Task: estimate the r²SCAN result for Li₇Ti₁₂CuB₃₂Cl in No. 160.
Answer: mean atomic volume 10 Å³/atom

Q: What does r²SCAN give for BaPaTaO₆ in No. 149 (remark: without LO-TO splitting)?
A: The maximum zone-center phonon frequency (no LO-TO splitting) is 725 cm^-1.

Q: What does r2SCAN+rVV10 give for YSc₃Rh₄Te₄ in No. 215?
A: The density is 7.56 g/cm3, the E_hull (compound itself excluded from the hull) is 12 meV/atom and the cohesive energy of the solid is 5.39 eV per atom.

Q: What does r²SCAN give for HfTa2Co2CuInSn2 in Amm2?
A: The density is 11.80 g/cm3, the cohesive energy of the solid is 4.94 eV per atom and the total DOS at the Fermi energy is 0.55 per eV per atom.

Task: estimate the DD-RSH-CAM with spin-orbit coupling result for CaBi₂O(BO₃)₂ in No. 62.
Answer: theoretical lowest direct band-to-band transition energy minus band gap in DD-RSH-CAM 0.00 eV

Task: estimate the r²SCAN result for Fe3Co7 in Cmmm.
Answer: bulk modulus 201 GPa

Q: What does r²SCAN give for CaBe₃O₄ in No. 31?
A: The magnetization M is 0.0 μB per atom.

Q: What does r²SCAN give for the (21-4) Ca₄Ge₃Si(BO₃)₈ surface in No. 2 (on: cation)?
A: The cation-site H₂O adsorption energy is -1.01 eV, the cation-site NH₃ adsorption energy is -1.29 eV and the cation-site adsorption energy of H₂O relative to that of NH₃ is 0.27 eV.

Task: estimate the r²SCAN result for MgTi₃₆InSi₁₆N₁₈ in No. 6.
Answer: magnetization M 0.0 μB per atom

Q: What does r²SCAN give for the (112) LaAgTa₂O₇ surface in No. 91?
A: The γ_surf is 1.4 J m⁻².

Q: What does r²SCAN give for the (102) surface of CaIr2Al2 in I4/mmm?
A: The γ_surf is 1.5 J m⁻².

Task: estimate the r2SCAN+rVV10 result for the (111) Cu₂Te₃ surface in No. 12.
Answer: γ_surf 0.4 J m⁻²

Q: What does r2SCAN+rVV10 give for NiIrGe2 in P21?
A: The ΔH_f is -0.1 eV per atom.

Task: estimate the r²SCAN result for Ta₂Au₂N in No. 164.
Answer: density 16.72 g/cm3, E_hull (compound itself excluded from the hull) 126 meV/atom, cohesive energy of the solid 5.96 eV per atom and total DOS at the Fermi energy 0.36 per eV per atom

Q: What does r²SCAN give for Pt4In3Ga in P21/m?
A: The density is 12.84 g/cm3, the E_hull (compound itself excluded from the hull) is 4 meV/atom, the cohesive energy of the solid is 4.75 eV per atom and the total DOS at the Fermi energy is 0.30 per eV per atom.

Task: estimate the r²SCAN result for Na₂CoCuAl₄Si₂ in No. 139.
Answer: ΔH_f -0.2 eV per atom

Q: What does r2SCAN+rVV10 give for CsPt₃CdIn₄ in No. 115 (remark: with spin-orbit coupling)?
A: The E_hull (compound itself excluded from the hull) is 41 meV/atom.

Q: What does r2SCAN+D4 give for Sc6VTe7I7 in R32?
A: The theoretical min. direct gap is 0.71 eV.

Task: estimate the r²SCAN result for Bi₆As₁₀O₂₃ in No. 1.
Answer: elastic shear modulus 17 GPa and Young's modulus (Y) 42 GPa

Task: estimate the HSE06 result for ilmenite sodium metaantimonate.
Answer: theoretical band gap 4.7 eV
In the lab, NaSbO3 (R-3) shows a band gap of 3.6 eV (ilmenite).

Task: estimate the r²SCAN result for MgTcSi62 in R3m.
Answer: theoretical band gap 0.2 eV

Q: What does r²SCAN give for BeAl₂SiN₄ in No. 31?
A: The magnetization M is 0.0 μB per atom.

Q: What does r²SCAN give for the (0001) surface of CsNbTeO6 in P312 (remark: may be polar)?
A: The γ_surf is 0.8 J m⁻².

Task: estimate the r²SCAN result for Ho₄Si₃B₈ in No. 127 (remark: 4f moments left out).
Answer: magnetization M 0.0 μB per atom